DFT results

[vdW-DF] tetragonal ZrO2, +2.25% [100]/[001] shear strain: mean electron mass = 0.85 electron masses